Simulation summary

* gaseous Ti(CH2)Cl3: ωB97M-V//ωB97X-D3(BJ) spin multiplicity of the ground state 2
* gaseous Co(EtCp)F⁻, anion of: (ethylcyclopentadienyl)fluorocobalt: ωB97M-V//ωB97X-D3(BJ) ground-state spin multiplicity (2S + 1) 3
* gaseous VCl3(OSiMe3)⁻, anion of: trichloro(trimethylsiloxo)vanadium: ωB97M-V//ωB97X-D3(BJ) ground-state spin multiplicity (2S + 1) 3
* gaseous Rh(PH2)Cl2: ωB97M-V//ωB97X-D3(BJ) spin multiplicity of the ground state 3
* gaseous Mo((CH3)3CNH)Br3: ωB97M-V//ωB97X-D3(BJ) spin multiplicity of the ground state 3